[binary-encounter-Bethe (BEB) theory on G0W0 levels//ωB97X-D3(BJ)] gaseous Ru(allyl)I(CO), name: (allyl)(carbonyl)iodoruthenium (remark: not checked against measurements): total electron impact ionisation cross-section at 10 eV = 0.799 Å², total electron impact ionisation cross-section at 12 eV = 2.60 Å², total electron impact ionisation cross-section at 15 eV = 5.49 Å², total electron impact ionisation cross-section at 20 eV = 10.2 Å², total electron impact ionisation cross-section at 30 eV = 16.9 Å², total electron impact ionisation cross-section at 50 eV = 21.8 Å²
[r2SCAN-D4//ωB97X-D3(BJ)] exchange reaction AlH(CH₃)₂(g) + SiF₄(g) → AlH(CH₃)F(g) + SiF₃CH₃(g) (remark: not checked against measurements): enthalpy change of the reaction at 298 K = -67.3 kJ mol⁻¹
[ωB97X-D3(BJ)] the gas-phase protolysis TaHF4 + H2 → TaH2F3 + HF: length of the reacting Ta–F bond in the first reactant = 1.85 Å, Mayer's bond order for the reacting tantalum-fluorine bond in the first-listed reactant = 1.06, Ta Hirshfeld charge (first reactant) = 0.94 e, length of the reacting H–H bond in the second reactant = 0.76 Å, Mayer bond index of the reacting H–H bond of the second reactant = 1.00
[r2SCAN on r2SCAN+rVV10 geometries] amorphous SrTiO3, reaction Ti-O + H2 → Ti-H + H-O of one molecule with one Ti-O bond, at one 1.99 Å bond picked as typical, with the attacked Ti bonded to 5 O, and the leaving O to 2 Ti and 2 Sr at angles of 86°, 97° and 101° to the bond (remark: not checked against measurements; a learned potential made the glass; the search is unsure in glasses with a metal): energy of the unreacted molecule adjacent to the bond vs. the isolated molecule and guest-free glass = 0.62 eV
[finite-field PBEsol] a-InGaZnO₄ with 6.9 surface OH sites per nm², those unreacted O-H bonds that were held in place (4 per cell) around the step O-H* + HfCl4 → O-HfCl3* + HCl, lateral cell size 1.2 nm² (remark: not checked against measurements; one small patch, and a learned potential made the glass; each bond is taken as a local mode): total IR absorption intensity of these bonds' stretches in the step's initial state (E-field along the surface normal) = 63 km/mol
[rev-vdW-DF2] Ni(CH3N(CH2)CH2CH2N(CH3)CH3)Cl2 adsorbed on Al/Ni-terminated NiAl(110) (remark: some starts fell apart, so it may be short-lived): total net Bader charge summed over the adsorbate atoms = -1.96 e, adsorption-induced work function change at a coverage of one adsorbate per 1.64 nm² = -0.82 eV
[harmonic transition-state theory on rev-vdW-DF2] the reaction (CH3)2NNH2* → N(CH3)2* + NH2* on Ru(0001) precovered with 1.3 dmpd per nm², 1.59 nm² cell, dmpd: 2,4-dimethylpentadienyl (remark: this method missed its lab check on clean surfaces' barriers; may be too fast, as any rise to the separated fragments isn't counted): log10(kf/s⁻¹) at 200 °C = 9.1, log10(kf/s⁻¹) at 300 °C = 9.8, log10(kf/s⁻¹) at 400 °C = 10.4
[DFT (PBEsol)] H diffusion along the coincidence interface of Ir(111) with TiN(001), matched at 16:11 surface cells, rotated by 4.3°, TiN strained by 3.6% and 0.3% (remark: the same calculation in r2SCAN missed its lab check; an idealized interface): Em(H_i) along [1̄01] = 0.30 eV, Em(H_i) along [12̄1] = 0.30 eV
[DD-r2SCAN] periclase (magnesium monoxide), N_O, M_tot = 0 μ_B at q = +3, M_tot = 1 μ_B at q = +2 (remark: it has rearranged away from the named sites; a lower electronic state was found; one charge is never the lowest (negative U); such values missed their lab check): vertical photoluminescence energy for electron capture at charge +3 = 2.39 eV, vertical optical ionization energy, hole to the valence band, initial charge state +3 = 6.23 eV
[r2SCAN+rVV10] β-Si₃N₄(0001) with respective NH₂ and NH surface densities of 6.0 and 6.0 nm⁻², reaction N-AlEt2* + NH3 + NH3 → N-AlEt(NH2)* + C2H6 + NH3 (co-reactant's ligand exchange; following N-H* + AlEt3 → N-AlEt2* + C2H6; the grafted Al is bonded to one N and two NH2 of the surface), periodic cell with a 1.50 nm² cross section: lower bound on the magnitude of the unstable-mode frequency at the transition state = 1057 cm-1
[HSE06 on r2SCAN geometries] amorphous mixed oxide of indium, gallium and zinc in the atomic proportions 1:4:1, O atom (bonded to 2 In and 2 Ga; 2.99 Å from the defect) at an O vacancy holding one H (charge -1; as H on metal; the missing O was bonded to 2 Ga and 1 Zn; nearest metals Ga at 1.5 Å, Ga at 1.5 Å, Zn at 2.1 Å, Zn at 3.5 Å and Zn at 3.6 Å) (remark: such values missed their lab check; a learned potential made the glass; metals trap two of the electrons, and in HSE06 such forms are almost never as stable as charge +1; the sign means little, as η is near 1): NQCC C_Q for ¹⁷O = 4.45 MHz
[RPBE//rev-vdW-DF2] atomic H coadsorbed with 3.6 preadsorbed N(CH₃)₂ per nm² on Mo(321), simulation cell of 1.11 nm² in the surface plane (remark: the same calculation in rev-vdW-DF2 missed its lab check on clean surfaces): E_form (ref. H₂(g)) = -0.67 eV, change in adsorption energy relative to the clean surface (positive = weaker binding) = 0.01 eV
[CCSD(T)//ωB97X-D3(BJ)] gas-phase dissociative ionization e⁻ + Al(allyl)3 → Al(allyl)2⁺ + allyl + 2 e⁻ (remark: not checked against measurements): thermodynamic threshold (T = 0 K) = 8.65 eV
[optB88-vdW//rev-vdW-DF2] cleavage of adsorbed SiH₂Cl₂ to adsorbed SiHCl₂ plus adsorbed H on Ru/Si-terminated CsCl-type RuSi(110) precovered to 16.5 Ru per nm², simulation cell of 0.97 nm² in the surface plane (remark: the same calculation in rev-vdW-DF2 missed its lab check on clean surfaces' barriers; the surface itself rearranges; the program warned about an electronic state; no saddle was found on the path; it binds differently on the clean surface; further bonds break past the saddle): ΔE_max of the proposed path (covered − clean surface, gas-phase reference) = 0.54 eV
[r2SCAN meta-GGA] amorphous ternary oxide containing indium and zinc in a mole ratio of 1 to 3, In atom (bonded to 4 O; 3.70 Å from the defect) at an O vacancy (charge +2; the missing O was bonded to 4 Zn; nearest metals Zn at 1.9 Å, Zn at 2.1 Å, Zn at 2.4 Å, Zn at 2.9 Å and Zn at 2.9 Å) (remark: such values missed their lab check, which had only other elements; a learned potential made the glass): ¹¹⁵In NMR quadrupolar coupling parameter C_Q = -239 MHz, η (EFG) = 0.61
[harmonic transition-state theory on r2SCAN+rVV10//rev-vdW-DF2] HCOOH* → COOH* + H* on Rh(100) (remark: the same calculation in rev-vdW-DF2 missed its lab check on barriers): log10(kf/s⁻¹) at 200 °C = 11.8, log10(kf/s⁻¹) at 300 °C = 11.7, log10(kf/s⁻¹) at 400 °C = 11.7, common logarithm of the rate constant of the back reaction in s⁻¹ per site, at 300 °C and unit coverages = 3.0, log10 of the reactive uptake coefficient per gas-surface collision at T = 300 °C = 0.0
[LAK on r2SCAN geometries] amorphous ternary oxide containing indium and zinc in a mole ratio of 1 to 5, Zn atom (bonded to 4 O; 2.12 Å from the defect) at an O vacancy (charge +2; the missing O was bonded to 4 Zn; nearest metals Zn at 1.9 Å, Zn at 1.9 Å, Zn at 2.1 Å, Zn at 2.3 Å and Zn at 3.4 Å) (remark: such values missed their lab check; a learned potential made the glass; includes a lasting rearrangement of the glass): ⁶⁷Zn quadrupole coupling constant (C_Q) = -17.1 MHz
[HSE06 hybrid DFT] 4H-SiC (P63mc), Ge on Si's site next to a vacancy of C, in its lowest form at each charge (remark: not checked against measurements): trap level Et − Ev (1+/2+) = 1.68 eV, pressure coefficient of the (+2/+1) transition level relative to the valence band maximum = -5 meV/GPa, shift per unit pressure of the (+2/+1) trap depth measured from the conduction band edge, EC − ET = 7 meV/GPa
[r2SCAN meta-GGA] gallium monoarsenide (F4̄3m), F_i at the 30° Ga-core Shockley partial, Burgers vector 1/6⟨112⟩, line along ⟨110⟩, glide plane (111), core structure: glide set, with its core atoms paired along the line, one defect per 16.0 Å of line: dNN(F) at the dislocation core, q = +1 = 1.92 Å, Löwdin charge on F at the dislocation core in charge state +1 = -0.47 e, separation between the most favourable binding site and the centre of the dislocation core in charge state +1 = 0.7 Å, excess Voronoi volume of its most stable site in the clean dislocation core, for charge state +1 = -0.2 %
[r2SCAN+rVV10] bixbyite-structure In₂O₃(111) surface hydroxylated with 3.4 bridge-bonded OH per nm², reaction O-H* + Ta(NMe2)5 → O-Ta(NMe2)4* + HNMe2 (first ligand exchange), 1.78 nm² slab cell: zero-point energy correction to the activation energy from the adsorbed state = -0.07 eV, difference in zero-point energy between the transition state and the separated reactants = -0.07 eV, ZPE(adsorbed state before reaction) − ZPE(separated reactants) = 0.01 eV, ΔZPE of reaction (separated reactants → separated products) = 0.00 eV
[r2SCAN meta-GGA] amorphous mixed oxide of indium, gallium and zinc in the atomic proportions 1:3:6, O atom (bonded to 1 Ga and 2 Zn; 2.75 Å from the defect) at an O vacancy with one H 2.5 Å away (charge -1; as H on metal; the missing O was bonded to 1 Ga and 2 Zn; the metals nearest to the vacant site are Zn at 1.3 Å, Ga at 1.7 Å, Ga at 2.8 Å, Zn at 2.9 Å and Zn at 3.4 Å) (remark: not checked against measurements; a learned potential made the glass; metals trap two of the electrons, and in HSE06 such forms are almost never as stable as charge +1; without the cell's charged background, about 0.2 eV higher per unit of positive charge; with the core hole its sign may differ): initial-state O 1s binding energy relative to the average for oxygen in the defect-free film = -0.52 eV, ΔEB(O 1s, initial state) with respect to the same site in the defect-free cell = -0.36 eV
[rev-vdW-DF2] isolated Na adatom on single-layer WSe₂ (remark: the same calculation in r2SCAN+rVV10 missed its lab check on barriers): Ed (hopping, easiest direction) = 0.047 eV
[PBEsol on rescaled r2SCAN geometries] titanium disilicide (Cmcm), free-standing (010) slab, 2.93 nm thick,, 21-atomic-layer slab, both surfaces Si-terminated, unrelaxed spacing of 1.99 Å to the subsurface Ti layer, T = 300 K, transport along [001] (remark: not checked against measurements): ballistic conductance per unit width G/W = 16.6 G₀/nm, specific ballistic conductance Gb/A = 0.442 ×10¹⁵ S/m², (G_bal/A)/(G_bal/A)_bulk = 1.15, electrical conductivity normalized to the bulk value for the same constant relaxation time = 1.00
[RPBE//r2SCAN+rVV10] initially bare Si(100), with buckled dimers (p(2×2)), after adsorbing 6.8 N per nm², reaction NH3(g) → N(surface) + 3/2 H2(g), 1.18 nm² cell (remark: r2SCAN+rVV10 missed its lab check on metals; a rebuilt layer, which a real surface needn't reach): average ΔE of reaction over the coverage range from zero to the present coverage = -0.02 eV
[PBEsol on HSE06 geometries] m-hafnium(IV) oxide, Ta_Hf-La_Hf, charge +1, spin 1/2, about C1 symmetry, nucleus: Hf with 7 O at 2.02 to 2.49 Å, 2.04 Å from the atom with the most spin: N↑ − N↓ in the atom's Voronoi cell = -0.009 electrons
[optB88-vdW//rev-vdW-DF2] an adlayer of CHC on Al/Cu-terminated η2-CuAl(001) (axes b < c < a), 1.23 nm² cell (remark: not checked against measurements): mean formation energy per adsorbate at 0.8 per nm², against CH₄(g) and H₂(g) = 3.42 eV
[HSE06+D3(BJ)] Se vacancy with one Cl atom added, near the a-HfO₂/ML-WSe₂ interface, distance to interface 1 = 1.6 Å, in 1L-WSe₂ (remark: one site in one model): total spin magnetization in charge state +1 = 0.00 Bohr magnetons, distance from the Cl atom to its nearest bonded neighbor, W, in the +1 charge state = 2.459 Å, Q(Cl) from IAO analysis, charge state +1 = -0.07 e
[HSE06 ΔSCF] SiO₂ on InGaZnO₄ (both amorphous, model 2), O atom (bonded to 1 H at 0.98 Å and 1 Si at 1.66 Å with an angle of 115°; bonded to the added H; 0.4 Å into the amorphous InGaZnO4 from the interface) at an O vacancy with added 2 H (charge +4; 0.2 Å into the amorphous SiO2 from the interface) in a stack (remark: atoms' shifts narrowly missed their lab check; one small model of the interface; atoms move off their sites; the passivant doesn't stay bonded at the defect): ΔBE (O 1s, same atom, with defect minus without) = 3.27 eV
[r2SCAN+rVV10] antipolar orthorhombic (Pbca) HfO2 with La on 6.25% of the cation sites and compensating vacancies on 1.56% of the O sites, clamped to the polar phase's (111) plane at -1% biaxial strain, in its own lowest orientation, one quasi-random Hf30La2O63 cell: average AIM (Bader) charge of La = 2.13 e, average AIM (Bader) charge of Hf = 2.72 e, average AIM (Bader) charge of O = -1.36 e
[r2SCAN with a full core hole] amorphous ternary oxide containing indium and gallium in a mole ratio of 1 to 5, O atom (of a hydroxyl; neighbours Ga at 1.86 Å (which has 5 O), In at 2.26 Å (6 O); H at 0.982 Å; 0.98 Å from the defect) at interstitial H (charge +1; as a hydroxyl; nearest metals Ga at 2.3 Å, Ga at 2.5 Å, Ga at 2.7 Å, In at 2.9 Å and In at 3.1 Å), broadened by 1 eV, energy scale aligned to the experimental peak of ZnO (remark: not checked against measurements; a learned potential made the glass): absolute height of the 1st of 2 peaks in the oxygen K-edge absorption spectrum = 1.06 Mb, O K-edge XAS peak cross-section (peak 2 of 2) = 1.07 Mb
[HSE06-D3(BJ)//r2SCAN+rVV10 with a ωB97M-V cluster correction] α-cristobalite SiO₂(101) surface with 4.9 single silanol groups/nm², reaction O-Nb(OEt)4* + H2O → O-Nb(OH)(OEt)3* + EtOH (co-reactant's ligand exchange; following O-H* + Nb(OEt)5 → O-Nb(OEt)4* + EtOH; the grafted Nb is bonded to one O and one OH of the surface), periodic cell with a 1.63 nm² cross section (remark: r2SCAN+rVV10 missed its lab check on barriers): barrier height ΔE‡ referenced to the adsorbed reactant state = 0.31 eV, ΔE‡ relative to separated reactants = -0.48 eV, backward activation energy from the adsorbed product complex = 0.30 eV
[HSE06 on r2SCAN geometries] amorphous mixed oxide of indium, gallium and zinc in the atomic proportions 3:2:1, H atom (of a hydroxyl; nearest O at 0.983 and 1.81 Å; its O has Ga at 2.04 Å (which has 5 O), In at 2.19 Å (6 O), In at 2.27 Å (4 O)) at interstitial H (charge -1; as a hydroxyl; nearest metals Ga at 2.5 Å, Ga at 2.6 Å, Ga at 2.6 Å, In at 2.8 Å and In at 2.8 Å) (remark: such values missed their lab check, which had only other elements; a learned potential made the glass; it may ionize in a larger cell; metals trap two of the electrons, and in HSE06 such forms are almost never as stable as charge +1; includes a lasting rearrangement of the glass): ²H quadrupolar coupling constant (C_Q) = 0.237 MHz, η (EFG) = 0.04